Simulation summary

Q: What does r2SCAN shifted to the HSE06 gap + SOC give for Pb2KCs2Cl7 (I4/mmm, #139)?
A: The refractive index perpendicular to the c axis at 589 nm is 2.10 and the c-axis refractive index at 589 nm is 1.95.

Task: estimate the r2SCAN+rVV10 shifted to the HSE06 gap result for C8H15Cl3HgN2 (Cc, #9).
Answer: index of refraction at 589 nm for light polarized 26° from the c-axis 1.68, n(589 nm) at 11° from the a axis 1.76 and RI at 589 nm (along b) 1.78

Q: What does r2SCAN shifted to the HSE06 gap give for GeO2 (C2/c, #15)?
A: The n(589 nm) at 56° from the a axis is 1.51, the index of refraction at 589 nm for light polarized 34° from the c-axis is 1.52 and the RI at 589 nm (along b) is 1.53.
When GeO2 (α-quartz type, P3121) is measured, the refractive index is 1.695 (in the basal plane).

Q: What does r2SCAN+rVV10 shifted to the HSE06 gap give for MgCaTe2 (R-3m, #166)?
A: The refractive index perpendicular to the c axis at 589 nm is 2.83 and the c-axis refractive index at 589 nm is 2.85.

Task: estimate the r2SCAN+rVV10 shifted to the HSE06 gap result for FrAs2 (C2/m, #12).
Answer: n(589 nm) at 5° from the a axis 2.76, n(589 nm) nearly ⊥ ab 3.57 and RI at 589 nm (along b) 3.59

Q: What does r2SCAN+rVV10 shifted to the HSE06 gap give for C6H4Cl2N2Ni (Pnma, #62)?
A: The refractive index na at 589 nm is 1.85, the RI at 589 nm (along b) is 1.66 and the c-axis refractive index at 589 nm is 2.01.

Task: estimate the r2SCAN shifted to the HSE06 gap result for SrBiBS4 (P21/m).
Answer: n(589 nm) nearly ⊥ ab 2.90, n(589 nm) at 8° from the a axis 3.06 and RI at 589 nm (along b) 3.06

Q: What does r2SCAN shifted to the HSE06 gap give for KOsOF4 (C2/m)?
A: The RI (589 nm, ⊥ bc plane) is 1.65, the c-axis refractive index at 589 nm is 1.70 and the RI at 589 nm (along b) is 4.14.

Q: What does r2SCAN+rVV10 shifted to the HSE06 gap give for CePbLi2Br8 (P-1, #2)?
A: The refractive index n at 25° from [010] (λ = 589 nm) is 2.14, the n(589 nm) at 22° from the a axis is 2.40 and the index of refraction at 589 nm for light polarized 6° from the c-axis is 2.66.

Q: What does r2SCAN+rVV10 shifted to the HSE06 gap give for C12H26O2 (P21/c)?
A: The n(589 nm) at 38° from the a axis is 1.59, the index of refraction at 589 nm for light polarized 35° from the c-axis is 1.60 and the RI at 589 nm (along b) is 1.61.

Task: estimate the r2SCAN shifted to the HSE06 gap result for UMg2Tl3S6 (C2/m, #12).
Answer: RI at 589 nm (along b) 2.80, refractive index na at 589 nm 2.80 and n(589 nm, E ⊥ ab) 2.99

Q: What does r2SCAN+rVV10 shifted to the HSE06 gap give for C17H13FN2OS (P-1, #2)?
A: The index of refraction at 589 nm for light polarized 55° from the c-axis is 1.72, the n(589 nm) at 36° from the a axis is 2.09 and the index of refraction at 589 nm for light polarized 47° from the c-axis is 2.55.